Al2SiSe (No. 33) by HSE → calculated direct gap Eg^dir 2.11 eV, calculated Eg^SOC 1.92 eV, mass density 2.85 g/cm³, decomposition energy (negative if stable) 75 meV per atom
SnGe2Si (No. 122) by HSE → calculated direct gap Eg^dir 1.05 eV, calculated Eg^SOC 0.87 eV, mass density 4.92 g/cm³, decomposition energy (negative if stable) 43 meV per atom
Ba4GaON3 (No. 61) by HSE → calculated direct gap Eg^dir 2.20 eV, calculated Eg^SOC 2.16 eV
BaIn2SiSe2S4 (No. 1) by HSE06+D3 → calculated direct gap Eg^dir 3.13 eV, calculated Eg^SOC 2.99 eV, mass density 4.52 g/cm³, decomposition energy (negative if stable) -2 meV per atom
MoO(SO4) (No. 85) by HSE → calculated direct gap Eg^dir 1.83 eV, calculated Eg^SOC 1.78 eV
Tl3InSn3O12 (No. 2) by HSE → calculated direct gap Eg^dir 1.56 eV
Y2Te3 (C2/m) by HSE → calculated direct gap Eg^dir 1.99 eV, calculated Eg^SOC 1.16 eV
nickel pyrovanadate (No. 12) by HSE → calculated direct gap Eg^dir 3.28 eV
Ca4Ga7AlO16 (Pm) by HSE → calculated direct gap Eg^dir 5.35 eV, calculated Eg^SOC 5.28 eV
Sr6O5Cl2 (No. 166) by r2SCAN+rVV10 → calculated direct gap Eg^dir 4.02 eV
Ti2GeF12 (No. 148), no spin by r2SCAN+U+rVV10 → calculated direct gap Eg^dir 5.85 eV
Ca3Pb4S7 (R3) by HSE → calculated direct gap Eg^dir 2.40 eV